Calculated properties

| compound | system | theory | remark | result |
|---|---|---|---|---|
| the bcc Ta(110) / MnP-type NiSi(010) junction | listed from the bottom up, matched at 11:3 surface cells, strained by up to 0.8%, each crystal's close-packed rows turned from the last one's by 7° | DFT (PBEsol) | the same calculation in r2SCAN missed its lab check; an idealized interface; a lower structure may exist | work of adhesion (between the lower Ta and the upper NiSi) 4.23 J/m² |
| stack of C11b MoSi2(110) (bottom), 11 atomic layers of Ta-terminated rocksalt TaN(111) (middle) and C11b MoSi2(110) (top) | written from the bottom layer up, lattice-matched with 3:7:3 surface cells, strains up to 3.3%, close-packed rows misoriented by 19° at the lower interface and 19° at the upper | RPBE | the same calculation in r2SCAN missed its lab check; an idealized interface; a lower structure may exist | work of adhesion (between the TaN and the upper MoSi2) 4.13 J/m² |
| Si-terminated fluorite CoSi2(111) / 7 atomic planes of N-terminated rock-salt TaN(111) / Si-terminated fluorite CoSi2(111) junction | layers given from bottom to top, coincidence supercell of 9:13:9 surface cells, strain ≤ 0.4%, close-packed directions rotated by 14° then 14° from one crystal to the next, both leads in the same orientation | DFT (PBEsol) | the same calculation in r2SCAN missed its lab check; an idealized interface | work of adhesion (between the TaN and the upper CoSi2) 1.24 J/m² |
| hcp Ru(0001) / Zr-terminated CrB-type ZrSi(010) junction | bottom-up sequence, lattice matching 15:7 (surface cells), largest strain 2.1%, in-plane rotation of close-packed rows 5° per successive crystal | DFT (PBEsol) | the same calculation in r2SCAN missed its lab check; an idealized interface | work of adhesion (between the lower Ru and the upper ZrSi) 3.82 J/m² |
| hcp–bcc heterophase boundary joining Ti(0001) to Mo(110) | the lowest in energy of 3 small samples, listed from the bottom up, matched at 14:15 surface cells, strained by up to 0.7%, close-packed rows parallel, with about 25% of the atoms exchanged at random between the two interfacial planes | DFT (PBEsol) | the same calculation in r2SCAN missed its lab check; the mixing is imposed, and needn't be stable | work of adhesion (between the lower Ti and the upper Mo, including the energy of unmixing) 5.54 J/m² |
| the W-terminated WC-type WC(0001) / bcc W(110) junction | listed from the bottom up, matched at 14:15 surface cells, strained by up to 1.4%, close-packed rows parallel | DFT (r2SCAN) | this method missed its lab check; an idealized interface | work of adhesion (between the lower WC and the upper W) 5.98 J/m² |
| contact between (111)-oriented fcc Cu and (110)-oriented CsCl-type RuAl | stack given from the bottom up, 18/8 in-plane cell matching, maximum strain 1.3%, parallel close-packed rows | RPBE | the same calculation in r2SCAN missed its lab check; an idealized interface | work of adhesion (between the lower Cu and the upper RuAl) 2.43 J/m² |
| hcp Ru(0001)/CrB-type ZrAl(001) interface | bottom-up sequence, lattice matching 8:3 (surface cells), largest strain 2.8%, in-plane rotation of close-packed rows 9° per successive crystal | RPBE | the same calculation in r2SCAN missed its lab check; an idealized interface | work of adhesion (between the lower Ru and the upper ZrAl) 3.70 J/m² |
| Ru(0001)/TiN(111)(11 atomic planes, N-terminated, rock salt)/Ru(0001), with hcp Ru on both sides | written from the bottom layer up, lattice-matched with 9:7:9 surface cells, strains up to 1.6%, close-packed rows misoriented by 19° at the lower interface and 19° at the upper | DFT (PBEsol) | the same calculation in r2SCAN missed its lab check; an idealized interface | work of adhesion (between the TiN and the upper Ru) 3.18 J/m² |
| (111)-oriented rocksalt-TiN/fcc-Cu heterointerface with Ti termination on the TiN side | bottom-up sequence, lattice matching 9:13 (surface cells), largest strain 0.8%, in-plane rotation of close-packed rows 14° per successive crystal | RPBE | the same calculation in r2SCAN missed its lab check; an idealized interface | work of adhesion (between the lower TiN and the upper Cu) 3.04 J/m² |
| fcc Al(111) / one sheet of graphene / fcc Al(111) junction | listed from the bottom up, matched at 3:4:3 surface cells, strained by up to 0.2%, each crystal's close-packed rows turned from the last one's by 30° then 30°, the two leads twinned, taking the sheet's zigzag rows | rev-vdW-DF2 | the same calculation in r2SCAN missed its lab check; an idealized interface | work of adhesion (between the graphene and the upper Al) 0.35 J/m² |
| coincidence interface of Rh(111) with O-terminated α-quartz SiO2(0001) | 13:4 surface unit cells, twist angle 13.9°, in-plane strain in SiO2 of -1.5% and -1.5% | DFT (r2SCAN) | this method missed its lab check; an idealized interface; the bare oxygen-rich face may have a lower form; the clean interface may be only metastable | work of adhesion 3.69 J/m²; work of separation (each face keeping its interfacial atoms) 3.97 J/m² |
| hcp Ru(0001) / 1 atomic plane of bcc Mo(110) / hcp Ru(0001) junction | written from the bottom layer up, lattice-matched with 15:14:15 surface cells, strains up to 1.8%, close-packed rows misoriented by 11° at the lower interface and 11° at the upper | RPBE | the same calculation in r2SCAN missed its lab check; an idealized interface; a layer is distorted or partly rebuilt | work of adhesion (between the Mo and the upper Ru) 4.82 J/m² |
| the N-terminated rock-salt TaN(111) / L12 Al3Sc(111) junction | listed from the bottom up, matched at 13:4 surface cells, strained by up to 1.6%, each crystal's close-packed rows turned from the last one's by 14° | DFT (PBEsol) | the same calculation in r2SCAN missed its lab check; an idealized interface; a lower structure may exist | work of adhesion (between the lower TaN and the upper Al3Sc) 2.05 J/m² |
| the fcc Cu(001) / Ni-terminated CsCl-type NiAl(001) junction | listed from the bottom up, matched at 5:4 surface cells, strained by up to 0.7%, each crystal's close-packed rows turned from the last one's by 27° | DFT (r2SCAN) | this method missed its lab check; an idealized interface; it has moments that may be an artifact | work of adhesion (between the lower Cu and the upper NiAl) 2.96 J/m² |
| hcp Ru(0001) / B20 RhSi(001) junction | bottom-up sequence, lattice matching 14:4 (surface cells), largest strain 0.5%, in-plane rotation of close-packed rows 9° per successive crystal | RPBE | the same calculation in r2SCAN missed its lab check; an idealized interface | work of adhesion (between the lower Ru and the upper RhSi) 2.88 J/m² |
| Ir2Si-terminated MnP-type IrSi(101) / 4 atomic planes of hcp Ru(0001) / Ir2Si-terminated MnP-type IrSi(101) junction | aligned leads, parallel close-packed directions, layers given bottom to top with 3, 12 and 3 surface cells, strained no more than 2.8% | RPBE | the same calculation in r2SCAN missed its lab check; an idealized interface; a lower structure may exist | work of adhesion (between the Ru and the upper IrSi) 3.12 J/m² |
| Mo/TiN/Mo sandwich with bcc (110) metal and a 11-plane, N-terminated B1 TiN(111) interlayer | ordered bottom → top, 10:9:10 lateral supercell, strained ≤0.9%, close-packed directions in parallel | RPBE | the same calculation in r2SCAN missed its lab check; an idealized interface | work of adhesion (between the TiN and the upper Mo) 3.84 J/m² |
| bcc Mo(110) / D022 Al3Nb(112) junction | stack given from the bottom up, 12/3 in-plane cell matching, maximum strain 0.7%, parallel close-packed rows | DFT (PBEsol) | the same calculation in r2SCAN missed its lab check; an idealized interface | work of adhesion (between the lower Mo and the upper Al3Nb) 4.33 J/m² |
| coincidence interface of Ru(0001) with N-terminated WC-type TaN(0001) | 16:13 surface unit cells, twist angle 13.9°, in-plane strain in TaN of 2.2% and 2.2% | DFT (PBEsol) | the same calculation in r2SCAN missed its lab check; an idealized interface; the parted face is only metastable | work of adhesion 3.38 J/m² |
| fcc-Ir(111)/rs-TiN(001)/fcc-Ir(111) with a 2-atomic-layer TiN film | stacking sequence from the bottom, 16:11:16 surface-cell match, coherency strain at most 2.4%, relative azimuthal rotation of close-packed rows between neighbours 4° then 4°, twin relationship between the leads | RPBE | the same calculation in r2SCAN missed its lab check; an idealized interface | work of adhesion (between the TiN and the upper Ir) 1.17 J/m² |
| the coincidence interface of tetragonal MoSi2(110) with TiN(001) | matched at 6:12 surface cells, rotated by 1.7°, TiN strained by 2.7% and -3.8% | r²SCAN+rVV10 | the same calculation in r2SCAN missed its lab check; an idealized interface; the partner is strained, as a thick film wouldn't be | work of adhesion 1.73 J/m² |
| the coincidence interface of Ir(111) with N-terminated wurtzite AlN(000-1) | matched at 4:3 surface cells, rotated by 30°, AlN strained by 1% and 1% | DFT (PBEsol) | the same calculation in r2SCAN missed its lab check; an idealized interface | work of adhesion 3.33 J/m²; work of separation (each face keeping its interfacial atoms) 4.57 J/m² |
| Ru(0001)/HfN(001)/Ru(0001) heterostructure (hcp/B1/hcp, 4 atomic planes of HfN) | written from the bottom layer up, lattice-matched with 5:3:5 surface cells, strains up to 2.3%, close-packed rows misoriented by 14° at the lower interface and 14° at the upper | DFT (r2SCAN) | this method missed its lab check; an idealized interface | work of adhesion (between the HfN and the upper Ru) 2.68 J/m² |
| hcp Ru(0001) / 3 atomic planes of N-terminated rock-salt TiN(111) / fcc Rh(111) junction | written from the bottom layer up, lattice-matched with 9:7:9 surface cells, strains up to 1.4%, close-packed rows misoriented by 19° at the lower interface and 19° at the upper | DFT (PBEsol) | the same calculation in r2SCAN missed its lab check; an idealized interface | work of adhesion (between the lower Ru and the TiN) 3.59 J/m²; work of adhesion (between the TiN and the upper Rh) 2.30 J/m² |
| the coincidence interface of Al-terminated θ-CuAl2(001) with O-terminated α-quartz SiO2(0001) | matched at 3:5 surface cells, rotated by 15°, SiO2 strained by 3.5% and -0.4% | r²SCAN+rVV10 | the same calculation in r2SCAN missed its lab check; an idealized interface; the partner is strained, as a thick film wouldn't be; a lower structure may exist; the partner has distorted; the bare oxygen-rich face may have a lower form | work of adhesion 6.04 J/m²; work of separation (each face keeping its interfacial atoms) 6.04 J/m² |
| the bcc Ta(110) / hcp Ru(0001) junction | listed from the bottom up, matched at 9:11 surface cells, strained by up to 0.1%, each crystal's close-packed rows turned from the last one's by 5° | DFT (r2SCAN) | this method missed its lab check; an idealized interface | work of adhesion (between the lower Ta and the upper Ru) 5.36 J/m² |
| hcp Re(0001)/fcc Cu(111) interface | bottom-up sequence, lattice matching 13:16 (surface cells), largest strain 0.8%, in-plane rotation of close-packed rows 14° per successive crystal | DFT (PBEsol) | the same calculation in r2SCAN missed its lab check; an idealized interface | work of adhesion (between the lower Re and the upper Cu) 3.54 J/m² |
| coherent interface of Rh(111) with Ru(0001) | heterointerface cell of 1:1 surface cells at 0°, Ru lattice strained to fit by -0.6% and -0.6% | RPBE | the same calculation in r2SCAN missed its lab check; an idealized interface | work of adhesion 4.24 J/m² |
| Ir/Ru/Ir via interface, fcc Ir(111) on both sides, with 2 atomic planes of hcp Ru(0001) | bottom electrode first and aligned with the top one, up to 0.4% strain, close-packed rows parallel | RPBE | the same calculation in r2SCAN missed its lab check; an idealized interface | work of adhesion (between the Ru and the upper Ir) 4.64 J/m² |
| fcc Ir(111) / 4 atomic planes of fcc Rh(111) / fcc Ir(111) junction | bottom electrode first and aligned with the top one, up to 0.8% strain, close-packed rows parallel | DFT (r2SCAN) | this method missed its lab check; an idealized interface; it has moments that may be an artifact | work of adhesion (between the Rh and the upper Ir) 4.86 J/m² |
| bcc Mo(110) / Al3-terminated C15 Al2Ca(111) junction | stack given from the bottom up, 12/3 in-plane cell matching, maximum strain 2.6%, parallel close-packed rows | RPBE | the same calculation in r2SCAN missed its lab check; an idealized interface | work of adhesion (between the lower Mo and the upper Al2Ca) 3.18 J/m² |